Simulation summary

rhombohedral PaCeO4 [R-3m, #166]
functional: r²SCAN
Ce spin moment magnitude (with SOC): 0.85 Bohr magnetons

orthorhombic CrCm2N4 [Pnma, #62]
functional: r²SCAN
Cm spin moment magnitude (with SOC): 6.16 Bohr magnetons

monoclinic WP4O12 [C2/c, #15]
functional: r²SCAN+U
W spin moment magnitude (with SOC): 0.90 Bohr magnetons

ZrTi4Ir [C2/m]
functional: r²SCAN
Ti spin moment magnitude (with SOC): 0.27 Bohr magnetons

ReHCl6 [P-1]
functional: r²SCAN+rVV10
Re spin moment magnitude (with SOC): 1.08 Bohr magnetons

FePdAu2 [P4/mmm]
functional: r²SCAN
Fe spin moment magnitude (with SOC): 3.29 Bohr magnetons
net spin magnetic moment including spin–orbit interaction: 3.37 μB per formula unit

rhombohedral W2CoLa2Ba2O12 [R-3m, #166]
functional: r²SCAN+U
Co spin moment magnitude (with SOC): 2.60 Bohr magnetons
net spin magnetic moment including spin–orbit interaction: 3.00 μB per formula unit

trigonal PuInCdCl6 [P-31c, #163]
functional: r²SCAN+U
Pu spin moment magnitude (with SOC): 4.57 Bohr magnetons
net spin magnetic moment including spin–orbit interaction: 4.86 μB per formula unit

BiMg2FeO6 [R3]
functional: r²SCAN+U
Fe spin moment magnitude (with SOC): 3.96 Bohr magnetons

orthorhombic AmCu3SrRaO7 [Pmm2, #25]
functional: r²SCAN+U
Am spin moment magnitude (with SOC): 4.88 Bohr magnetons
net spin magnetic moment including spin–orbit interaction: 0.24 μB per formula unit

monoclinic UAg2Ba2S5 [C2/m, #12]
functional: r²SCAN+rVV10
U spin moment magnitude (with SOC): 1.81 Bohr magnetons
net spin magnetic moment including spin–orbit interaction: 1.89 μB per formula unit

triclinic CaNpO8Se2 [P-1, #2]
functional: r²SCAN
Np spin moment magnitude (with SOC): 0.73 Bohr magnetons

RhPd6Pt [P4/mmm]
functional: r²SCAN
Rh spin moment magnitude (with SOC): 1.26 Bohr magnetons
Pt spin moment magnitude (with SOC): 0.32 Bohr magnetons
net spin magnetic moment including spin–orbit interaction: 3.86 μB per formula unit

trigonal Yb2O2S [P-3m1, #164]
functional: r²SCAN
Yb spin moment magnitude (with SOC): 0.82 Bohr magnetons

Ra2LuPuO6 [Fm-3m]
functional: r²SCAN+U
Pu spin moment magnitude (with SOC): 2.59 Bohr magnetons

Sr2GaIrO6 [C2/m]
functional: r²SCAN
Ir spin moment magnitude (with SOC): 0.65 Bohr magnetons

tetragonal CoTa4Si [I422, #97]
functional: r²SCAN
Co spin moment magnitude (with SOC): 0.45 Bohr magnetons

LiCa3PtO6 [R-3c]
functional: r²SCAN
Pt spin moment magnitude (with SOC): 0.21 Bohr magnetons
net spin magnetic moment including spin–orbit interaction: 0.66 μB per formula unit

CsUWO6 [Imma]
functional: r²SCAN+U
U spin moment magnitude (with SOC): 0.83 Bohr magnetons

Na2Ag2PaTe4 [C2/m]
functional: r²SCAN+rVV10
Pa spin moment magnitude (with SOC): 0.97 Bohr magnetons

tetragonal AuPt9Ni2 [P4/mmm, #123]
functional: r²SCAN
Ni spin moment magnitude (with SOC): 1.06 Bohr magnetons

triclinic PuLi2NaCl8 [P-1, #2]
functional: r²SCAN+U
Pu spin moment magnitude (with SOC): 3.11 Bohr magnetons
net spin magnetic moment including spin–orbit interaction: 2.87 μB per formula unit

cubic PtMn4Ta [F-43m, #216]
functional: r²SCAN
Mn spin moment magnitude (with SOC): 2.79 Bohr magnetons
Pt spin moment magnitude (with SOC): 0.15 Bohr magnetons

monoclinic AuPdF5 [C2/c, #15]
functional: r²SCAN
Pd spin moment magnitude (with SOC): 0.51 Bohr magnetons
Au spin moment magnitude (with SOC): 0.32 Bohr magnetons

monoclinic Ba2N2Te [C2/m, #12]
functional: r²SCAN+rVV10
N spin moment magnitude (with SOC): 0.23 Bohr magnetons

cubic NpMnRa2O6 [Fm-3m, #225]
functional: r²SCAN+U
Mn spin moment magnitude (with SOC): 4.16 Bohr magnetons
Np spin moment magnitude (with SOC): 1.19 Bohr magnetons
net spin magnetic moment including spin–orbit interaction: 5.93 μB per formula unit

CdCoPuO6 [P-31c]
functional: r²SCAN+U
Pu spin moment magnitude (with SOC): 1.17 Bohr magnetons

LiYPaS4 [Imma]
functional: r²SCAN+rVV10
Pa spin moment magnitude (with SOC): 0.82 Bohr magnetons
net spin magnetic moment including spin–orbit interaction: 0.93 μB per formula unit

monoclinic TiCu2Na2Te4 [C2/m, #12]
functional: r²SCAN+rVV10
Ti spin moment magnitude (with SOC): 0.33 Bohr magnetons

Na3BaEu2BiSb2 [Amm2]
functional: r²SCAN+rVV10
Eu spin moment magnitude (with SOC): 6.94 Bohr magnetons

CsRbNpBr6 [P-31c]
functional: r²SCAN+rVV10
Np spin moment magnitude (with SOC): 2.82 Bohr magnetons
net spin magnetic moment including spin–orbit interaction: 2.88 μB per formula unit

Co2IrAl4 [R-3m]
functional: r²SCAN
Co spin moment magnitude (with SOC): 0.53 Bohr magnetons